{"compound": "the gas-phase dissociation Hf(vinyl)(NMe2)3 → Hf(vinyl)(NMe2)2 + NMe2", "method": "r2SCAN-D4//ωB97X-D3(BJ)", "remark": "not checked against measurements", "BDE at 0 K [eV]": 3.89}
{"compound": "clean Pt(111) surface", "system": "recoil ejection of Pt from the surface, kick 25° from the outward normal at a random open azimuth to the Pt atom, which has 9 Pt-Pt bonds to the surface and is outermost, 0.80 nm² cell at 0 K", "method": "r2SCAN+rVV10 on r2SCAN geometries", "remark": "the same calculation in r2SCAN missed its lab check on differences between elements' cohesive energies; r2SCAN probably overstates the slab's magnetism", "unrelaxed removal energy of neutral Pt (all atoms fixed) [eV]": 7.49}
{"compound": "Al-terminated D0₂₃-ZrAl₃(110) with adsorbed Al(N(CH₃)₂)3F", "method": "rev-vdW-DF2", "d_min(Al_ads-Al_surf) [Å]": 3.02, "shortest N–Al bond length between adsorbate and surface [Å]": 2.02, "length of the longest Al-N bond within the adsorbed species [Å]": 2.04, "length of the longest C-N bond within the adsorbed species [Å]": 1.50, "intramolecular Al–F bond length of the adsorbed species [Å]": 1.71}
{"compound": "fragmentation of adsorbed Ti(CH₃)Cl₃ into adsorbed Ti(CH₂)Cl₃ and one hydrogen adatom on the Si-terminated (111) face of C54 TiSi₂ precovered with iodine at an areal density of 5.9 atoms/nm²", "system": "1.36 nm² cell", "method": "r2SCAN+rVV10//rev-vdW-DF2", "remark": "the same calculation in rev-vdW-DF2 missed its lab check on clean surfaces' barriers; an adsorbed state may be short-lived; the layer has a lower arrangement that the search missed; the surface itself rearranges", "E_TS − E_IS, with the adsorbed reactant as initial state [eV]": 1.92}